DFT results

reaction 3 Pt(s) + AlH3(N(CH3)3)(g) → Pt3Al(s) + 1/2 N2(g) + 3 CH4(g)
functional: r2SCAN+rVV10//rev-vdW-DF2
remark: this method missed its lab check, putting depositions too far uphill
reaction energy without zero-point or thermal corrections: -4.84 eV
Gibbs reaction energy at 200 °C, all gases at 1 bar each: -6.45 eV
Gibbs reaction energy at 300 °C, all gases at 1 bar each: -6.78 eV
Gibbs reaction energy at 400 °C, all gases at 1 bar each: -7.11 eV